Simulation summary

Crystal; Symmetry; Functional; D_calc [g/cm^3]; Average nearest-neighbor distance [Å]; Length of lattice vector a [Å]; c-axis length [Å]; Average B-site bond length (4 nearest neighbors) [Å]
tetragonal InBPSb; No. 115; PBEsol; 5.644; 2.328; 3.347; 14.62; 2.091